{"formula": "GaAl2P2As", "sg": "Cm", "xc": "HSE06@PBE", "computed band-gap energy [eV]": 2.16}